DFT results

compound; symmetry; theory; E_surf [J/m^2]
ordered GeTe0.5S0.5(10-14) surface; R3m; r²SCAN+rVV10; 0.3
Bi16O40S7Se(01-1) surface; P1; DFT (r2SCAN); 0.5